First-principles data

With HSE06, we obtain for FeAs2O6 (space group C2/m) a calculated direct band gap of 2.48 eV.
With r2SCAN, we obtain for orthorhombic Ca2Cu3Si5 (space group #72) a Cu 3d orbital occupancy per atom of 9.7, a Cu 3d-band center vs. EF (occupied states) of -4.04 eV, a Si 3p orbital occupancy per atom of 3.3 and a Si 3p-band center vs. EF (occupied states) of -3.90 eV.
With r2SCAN, we obtain for Kurrol's salt (NaPO3) (space group P21/c) a P 3p orbital occupancy per atom of 1.2, a mean energy of the filled phosphorus 3p states measured from the valence band edge of -5.20 eV, an O 2p orbital occupancy per atom of 5.0 and a mean energy of the filled oxygen 2p states measured from the valence band edge of -2.43 eV.
Calculations on monoclinic La5Ir2Zn5 (space group #12) with r2SCAN yield a reflectance at a wavelength of 450 nm of 47 %, a reflectance at a wavelength of 550 nm of 46 %, a reflectance at a wavelength of 633 nm of 55 % and a reflectance at a wavelength of 650 nm of 57 %.
With r2SCAN, we obtain for orthorhombic CaV3Sb4 (space group #69) a net spin moment of 0.00 μ_B/atom.
With r2SCAN, we obtain for AgBi2S3F (space group P21/m) an effective mass of electrons of 0.46 mₑ.
Calculations on tetragonal ScNi2IrB (space group #123) with r2SCAN yield an interband contribution to ε2 at 3 eV of 14 and an interband contribution to ε2 at 5 eV of 8.8.
With r2SCAN, we obtain for monoclinic Ag3SiP7 (space group #11) a shortest P–P bond length of 2.18 Å, a Si–P nearest-neighbor distance of 2.37 Å and an Ag–P nearest-neighbor distance of 2.48 Å.